Simulation summary

| Formula | Space group | System | Theory | Remark | Result |
|---|---|---|---|---|---|
| Sr3Al2O6 | I4/mmm | -2.4% biaxial strain in the (100) plane | LAK | - | direction-averaged hole mass m_h (harmonic mean) 1.113 m₀ |
| Fe-Pd compound Fe2Pd7 | Fmmm | ferromagnetic (010) planes stacked antiferromagnetically | DFT (r2SCAN) | doubtful: it includes the strain energy of another functional's geometry | ΔE relative to the FM-initialized calculation 64.49 meV per Fe atom |
| C5H5Br3GaN | P2_1/c | - | DFT (LDA) | doubtful: it includes the strain energy of another functional's geometry | formation energy per atom -0.38 eV per atom |
| SrHfGe2O6 | F-43m | - | PBE0 | - | calculated band-gap energy 4.45 eV |
| Na4SrAs2 (sodium strontium arsenide) | R-3m | - | DFT (PBEsol) | - | electron band mass 0.06 m₀ |
| ZrTiPd2Si2 | P-4m2 | - | SevenNet-l3i5 (machine-learned potential) | - | C44 40.89 GPa; Poisson's ratio (Voigt–Reuss–Hill average) 0.379; longitudinal sound velocity v_l (polycrystalline) 5.441 km/s; v_t (polycrystal) 2.399 km/s; Debye temperature from elastic constants 307.4 K |
| Cr3SnO8 (chromium tin oxide) | P2 | - | DFT (r2SCAN) | - | formation energy per atom -2.00 eV per atom |
| CdZn2Mg2Se4Te | Cm | Cm site ordering, fraction of unlike pairs = 47% | TM | doubtful: it includes the strain energy of another functional's geometry | formation energy per atom -0.73 eV per atom |